First-principles data

At the r²SCAN level, Cu2Ga2Se3S (C2) shows an elastic constant (C46) of -0.4 GPa.
According to r²SCAN, SrBPO5 (P3121) has an elastic constant (C11) of 178 GPa, an elastic constant (C12) of 64.8 GPa, an elastic constant (C13) of 40.4 GPa, an elastic constant (C33) of 240 GPa, an elastic constant (C44) of 50.3 GPa and an elastic constant (C14) of 0.5 GPa.
According to r²SCAN, Ba8In8O19 (Cm) has an elastic constant (C11) of 147 GPa, an elastic constant (C12) of 78.0 GPa, an elastic constant (C13) of 68.5 GPa, an elastic constant (C22) of 132 GPa, an elastic constant (C23) of 70.7 GPa and an elastic constant (C33) of 156 GPa.
At the r2SCAN+rVV10 and r2SCAN level, InCdAsS (R3m) shows an elastic constant (C11) of 98.8 GPa, an elastic constant (C12) of 45.2 GPa, an elastic constant (C13) of 39.1 GPa, an elastic constant (C33) of 103 GPa, an elastic constant (C44) of 18.9 GPa and an elastic constant (C14) of -8.7 GPa.